crystal	space group	case	method	remark	result
Al(N(CH3)2)2(iPr-amd) adsorbed on Al/Cu-terminated η2-CuAl(001) (axes b < c < a)	-	iPr-amd: N,N'-diisopropylacetamidinate	rev-vdW-DF2	-	largest C-N bond length inside the adsorbate 1.49 Å
a-In-Zn-O (cation ratio In:Zn = 2:1)	-	O atom (bonded to 3 In; 2.75 Å from the defect) at an O vacancy holding one H (charge -1; as H on metal; the missing O was bonded to 3 In; nearest metals In at 1.7 Å, In at 2.3 Å, In at 2.5 Å, In at 3.0 Å and In at 3.0 Å)	r2SCAN	not checked against measurements; a learned potential made the glass; the structure isn't a minimum in HSE06; it may ionize in a larger cell; metals trap two of the electrons, and in HSE06 such forms are almost never as stable as charge +1; without the cell's charged background, about 0.2 eV higher per unit of positive charge; with the core hole its sign may differ	initial-state chemical shift of the O 1s binding energy from its mean in the defect-free film -0.07 eV; initial-state chemical shift of the O 1s XPS binding energy from the same atom's defect-free value -0.20 eV
wz-GaN with a cation-site In concentration of 8.33%	-	film orientation (0001), biaxial strain +2%, one Ga44In4N48 SQS, switching path: uniform, via layered hexagonal	PBEsol	not checked against measurements	ferroelectric switching barrier 450.5 meV per formula unit; relative energy of the reversed state (initial state = 0, dopants not redistributed) 0.0 meV per formula unit; spontaneous polarisation along c, taken as half the switched charge 123.7 μC cm⁻²
In on Si's site near the interface of HfO2 on Si(001)	-	3.0 Å into the Si from interface 1, the upper (001) face of Si against HfO2	TASK	one site in one model; the same calculation in HSE06 missed its lab check	ε(0/-1) − E_VBM, Si 0.21 eV
Pt (platinum)	Fm-3m	bound vacancy–iodine pair, vacancy creation plus I insertion beside 12 Pt, HI dissociating to supply I and give off H2	r2SCAN+rVV10 on rescaled r2SCAN geometries	not checked against measurements; run without spin, though r2SCAN would give the crystal moments	heat of solution without zero-point correction 2.42 eV; ZPE-corrected solution energy (ZPE from r2SCAN) 2.42 eV
a-Ga-Zn-O (cation ratio Ga:Zn = 1:1)	-	Ga atom (bonded to 4 O; 3.72 Å from the defect) at interstitial H (charge +1; as a hydroxyl; nearest metals Ga at 2.4 Å, Zn at 2.6 Å, Zn at 2.6 Å, Ga at 2.6 Å and Zn at 2.7 Å)	r2SCAN	such values missed their lab check; a learned potential made the glass	⁷¹Ga quadrupole coupling constant (C_Q) -16.8 MHz; EFG asymmetry parameter η 0.46
SnS2 (stannic sulfide)	P-3m1	1T polytype, pulled in tension in the [0001] direction, other stresses relaxed	r2SCAN+rVV10	-	true stress σ at a tensile strain of 1% 0.25 GPa; true stress σ at a tensile strain of 2.5% 0.58 GPa; true stress σ at a tensile strain of 5% 0.94 GPa; true stress σ at a tensile strain of 7.5% 1.12 GPa; true stress σ at a tensile strain of 8.8% 1.23 GPa; true stress σ at a tensile strain of 9.4% 1.24 GPa
AlSb (aluminium antimonide)	F-43m	PKA on the Sb sublattice, PKA coordinated by 4 Al, 144-atom supercell, 0 K, recoil direction [0.17 -1 0.01], 48° from the direction to a bonded neighbor, impact parameter 1.8 Å with the Al atom 4.8 Å ahead, single trajectory, PKA energy 14.3 eV	r2SCAN molecular dynamics	-	time of maximum E_pot 224.5 fs; PKA displacement magnitude Δr at maximum E_pot 4.28 Å; minimum Al–Al pair separation r_min attained in the simulation box 2.37 Å; minimum Al–Sb distance reached in the cell 2.24 Å; minimum Sb–Sb pair separation r_min attained in the simulation box 2.59 Å
Si3H8* dissociating into SiH3SiHSiH3* and H* on Ni/Si-terminated NiSi (111) precovered with 1.9 1-dimethylamino-2-propoxide per square nanometre	-	1.54 nm² cell, dmap: 1-dimethylamino-2-propoxide	r2SCAN+rVV10//rev-vdW-DF2	the same calculation in rev-vdW-DF2 missed its lab check on clean surfaces' barriers; an adsorbed state may be short-lived; it may split as it lands; the layer has a lower arrangement that the search missed	forward activation barrier from the adsorbed reactant 0.11 eV
gas-phase ligand-exchange reaction Ti(CH3)Cl3 + Al(C2H5)3 → Ti(C2H5)(CH3)Cl2 + Al(C2H5)2Cl	-	-	PW6B95-D3(BJ)//ωB97X-D3(BJ)	not checked against measurements	enthalpy of reaction at 298 K -8.7 kJ mol⁻¹
H3PO4-mediated Zr–O bond scission in the ZrO2 model cluster Zr(OH)3-OZr(OH)3 in water	-	no added explicit waters, c(etchant) = 1 mol dm⁻³, path starting with coordination of the new group to the metal	ωB97M-V/SMD//B3LYP-D4	this method missed its lab check; includes the metal's uptake of water; the metal may hold too few waters; forms with a further bridge, which can be much lower, were left out	ΔG(INT4) vs. separated reactants, bond intact and a new non-water ligand on the metal, 25 °C -75.2 kJ mol⁻¹; G_rel of the 5th TS (Zr-O bond scission, T = 25 °C, referenced to separated reactants) -34.7 kJ mol⁻¹; Gibbs energy ΔG of the post-reactive complex relative to the reactants at infinite separation (25 °C) -38.8 kJ mol⁻¹
SiH2I2* → SiH2I* + I* on Br-precovered, Si-terminated TaSi2(10-12) (7.9 Br/nm²)	-	cell cross-section 1.53 nm^2	r2SCAN+rVV10//rev-vdW-DF2	not checked against measurements; the surface itself rearranges; an adsorbed state may be short-lived; it may split as it lands; the layer rearranges into a higher form than its reference, and a lower one may exist; the layer has a lower arrangement that the search missed; may include a further rebuilding of the surface	surface reaction energy ΔE, each adsorbate in its own cell 0.67 eV
gaseous SiCl2(SMe)	-	name: dichloro(methanethiolato)silicon	G0W0@ωB97X-D3(BJ)//ωB97X-D3(BJ)	not checked against measurements	BE of occupied level 1 (levels counted from the highest, degeneracies grouped) 8.6 eV; BE of occupied level 2 (levels counted from the highest, degeneracies grouped) 9.9 eV; BE of occupied level 3 (levels counted from the highest, degeneracies grouped) 10.2 eV; BE of occupied level 4 (levels counted from the highest, degeneracies grouped) 11.6 eV; BE of occupied level 5 (levels counted from the highest, degeneracies grouped) 12.0 eV; BE of occupied level 6 (levels counted from the highest, degeneracies grouped) 12.3 eV
gas-phase ligand-exchange reaction Nb(CH3)3Cl2 + Zn(C2H5)2 → Nb(C2H5)(CH3)2Cl2 + Zn(C2H5)(CH3)	-	-	ωB97X-D3(BJ)	-	ΔSr(T = 298 K, P = 1 bar) 12.9 J/(mol K); ZPE correction to ΔH_rxn 0.4 kJ mol⁻¹
BH2F on Rh(100)	-	-	rev-vdW-DF2	some starts fell apart, so it may be short-lived	ΔZPVE on adsorption 0.02 eV; net atoms-in-molecules (AIM) charge of the adsorbate -0.02 e; adsorption-induced work function shift Δφ for a surface area of 1.16 nm² per adsorbate -0.25 eV; upper end of the adsorbate's harmonic vibrational spectrum 2616 1/cm
amorphous Ga-Zn oxide (Ga:Zn = 1:2)	-	Zn atom (bonded to 5 O; 3.91 Å from the defect) at an O vacancy holding one H (charge -1; as H on metal; the missing O was bonded to 1 Ga and 3 Zn; nearest metals Ga at 1.7 Å, Zn at 1.9 Å, Zn at 2.1 Å, Zn at 2.3 Å and Ga at 3.5 Å)	r2SCAN	not checked against measurements; a learned potential made the glass; metals trap two of the electrons, and in HSE06 such forms are almost never as stable as charge +1; without the cell's charged background, about 0.2 eV higher per unit of positive charge; with the core hole its sign may differ	initial-state chemical shift of the Zn 1s binding energy from its mean in the defect-free film -0.02 eV; initial-state chemical shift of the Zn 1s XPS binding energy from the same atom's defect-free value 0.06 eV